First-principles data

r²SCAN on r²SCAN+rVV10 geometries gives an O atom (bonded to C and Si; one of 2 alike) of intact adsorbed Si(OEt)4 on hydroxylated m-HfO2(-111) slab with 2.3 singly coordinated and 2.3 bridge-bonded OH groups per nm² of surface (adsorbed at a surface density of 0.76 × 10¹⁴ per cm²) a Bader charge of O (ground state) of -1.38 e, a Bader charge of O (with the core hole, counting its charge) of -0.79 e, an adsorbate's gain of Bader electrons with the core hole (which overstates the charge transfer) of 0.16 and a range of the initial-state O 1s shifts over the like atoms (highest less lowest) of 0.22 eV. r²SCAN gives an O atom (bonded to 2 Ga and 1 Zn; 2.88 Å from the defect) at interstitial H (charge -1; as H on metal; nearest metals Zn at 1.6 Å, In at 2.0 Å, In at 3.3 Å, Ga at 3.4 Å and In at 3.6 Å) in amorphous In-Ga-Zn-O (In:Ga:Zn = 2:2:1) (remark: such values missed their lab check; a learned potential made the glass; usually not the lowest form at this charge; includes a lasting rearrangement of the glass; the sign means little, as η is near 1) a quadrupole coupling C_Q of ¹⁷O of 4.98 MHz and a field-gradient asymmetry η of 0.90. r²SCAN gives an O atom (bonded to 1 Ga and 2 Zn; 2.50 Å from the defect) at interstitial H (charge +1; as a hydroxyl; nearest metals Zn at 2.6 Å, In at 2.6 Å, In at 2.7 Å, Ga at 3.4 Å and Ga at 3.4 Å) in amorphous InGaZnO4 (cooled at 270 K/ps) (remark: not checked against measurements; a learned potential made the glass; without the cell's charged background, about 0.2 eV higher per unit of positive charge; with the core hole its sign may differ) an initial-state O 1s binding-energy shift (relative to its element's mean in the defect-free film) of -0.04 eV and an initial-state O 1s binding-energy shift (relative to the same atom without the defect) of 0.46 eV. RPBE-D3//r²SCAN+rVV10 predicts that SiH2(NHtBu)2 adsorbed on α-cristobalite SiO2(101) with 2.4 OSiMe3 and 2.4 OH per nm² (molecular adsorption, coverage 0.61 nm⁻²) (remark: not checked against measurements; distant slab atoms move, so it may depend on the cell's size; one of several forms of this termination) has an adsorption energy (negative if bound) of -0.53 eV. r²SCAN+rVV10 gives HCl adsorbed on fluorinated anatase TiO2(001), with 4.7 terminal F per nm² (molecular adsorption, coverage 0.78 nm⁻²) (remark: the real surface's reconstruction is left out) a net Bader charge on the adsorbate of 0.07 e and a vacuum level shift on adsorption of -0.37 eV. r²SCAN predicts that an O atom (bonded to 2 In and 1 Ga; 2.93 Å from the defect) at an O vacancy holding two H (charge 0; as two H on metals; the missing O was bonded to 3 In; nearest metals In at 1.7 Å, In at 2.3 Å, In at 2.3 Å, In at 3.1 Å and In at 3.6 Å) in amorphous In-Ga-Zn-O (In:Ga:Zn = 10:1:1) (remark: not checked against measurements; a learned potential made the glass; with the core hole its sign may differ) has an initial-state O 1s binding-energy shift (relative to its element's mean in the defect-free film) of 0.09 eV and an initial-state O 1s binding-energy shift (relative to the same atom without the defect) of -0.06 eV. ωB97M-V/SMD//B3LYP-D4 gives the second intermediate in the aqueous cleavage of the Si-N bond of Si(OSiH3)(NH2)2-NHSiH3 (a cluster model of silicon oxynitride) by H3PO4 (3 further explicit waters, etchant at 1 mol/L, associative path; at this point: adduct) a Si-N Wiberg bond order (bond to the leaving group) of 0.81, an intrinsic atomic orbital charge on the central Si of 1.80 e and an intrinsic atomic orbital charge on the leaving N of -1.18 e. r²SCAN+rVV10 with HSE06 band edges gives P on S's site in 3R-MoS2 [R3m] (on the 3a site with 3 Mo neighbours at a mean 2.40 Å, with the pure elements as reservoirs) (remark: not checked against measurements) a formation energy with Fermi level in mid gap of 1.25 eV and a most stable charge with Fermi level in mid gap of -1 e. B3LYP-D4/C-PCM with no outer waters gives [AuBr3(H2O)] (solvent: water) (square planar, spin multiplicity 1) a highest harmonic wavenumber of 3739 cm-1. HISS predicts that N on O's site in amorphous In-Ga-Zn oxide (In:Ga:Zn = 1:1:2) (at an O site originally bonded to Zn at 1.98 Å, In at 2.11 Å, Zn at 2.13 Å, In at 2.21 Å) (remark: a learned potential made the glass; not checked against measurements, and a related check on crystals missed; one site in one model) has a reaction energy of filling the O vacancy (negative if favourable) (from ½N2, charge 0 when empty and -1 when filled, Fermi level at the conduction band minimum) of -0.41 eV and a reaction energy of filling the O vacancy (negative if favourable) (from ½N2, charge +2 when empty and -1 when filled, Fermi level at the conduction band minimum) of -1.76 eV. rev-vdW-DF2 gives the elementary step CHCO* + * → CHC* + O* on Co(0001) a C-O distance in the transition state (breaking bond) of 1.80 Å, a magnitude of the transition state's imaginary frequency (rigid slab) of 515 cm-1, a net Bader charge on the adsorbate in the transition state of -1.32 e and a zero-point correction to the forward barrier of -0.05 eV. RPBE//rev-vdW-DF2 predicts that MoF6 on B-precovered Mo(110) (23.2 B/nm²) (cell cross-section 1.12 nm^2) (remark: the same calculation in rev-vdW-DF2 missed its lab check on clean surfaces) has an adsorption energy (negative if bound) of 0.13 eV.